Calculations on an O atom (bonded to 1 In and 2 Ga; 3.49 Å from the defect) at an O vacancy holding one H (charge -1; as H on metal; the missing O was bonded to 1 In and 2 Ga; nearest metals Ga at 1.6 Å, In at 1.7 Å, Ga at 2.2 Å, Ga at 3.3 Å and In at 3.4 Å) in amorphous In-Ga oxide (In:Ga = 1:5) with LAK on r2SCAN geometries (remark: such values missed their lab check; a learned potential made the glass; metals trap two of the electrons, and in HSE06 such forms are almost never as stable as charge +1; includes a lasting rearrangement of the glass) yield a ¹⁷O C_Q of -4.71 MHz.

Calculations on an O atom (bonded to 3 In and 1 Ga at 1.85 to 2.43 Å) in amorphous In-Ga-Zn oxide (In:Ga:Zn = 3:2:1) (defect-free, quenched sample 6) with LAK on r2SCAN geometries (remark: such values missed their lab check; a learned potential made the glass) yield a ¹⁷O C_Q of -2.69 MHz.